m-hafnium(IV) oxide, O-site vacancy adjacent to a substitutional Zr impurity at the Hf site (VO–ZrHf), O site with Hf coordination number 4 and average bond distance 2.20 Å, supercell moment 0 μB for charge 0, 1 μB for charge -1 by r2SCAN (remark: this method missed its lab check) => acceptor ionization energy (0/-1) 4.31 eV, (0/-1) CTL below the CBM 0.28 eV
4H-carborundum (space group P6₃mc), substitutional Fe impurity at the Si site (FeSi), lattice site of multiplicity 2 and Wyckoff letter b, bonded to 4 C, bond lengths averaging 1.89 Å by G0W0 from r2SCAN + r2SCAN relaxation energies (remark: less sure for a partly filled d or f shell; the host's gap may be too narrow; not converged with the cell's size; not checked against measurements) => (+1/0) CTL above the VBM 0.89 eV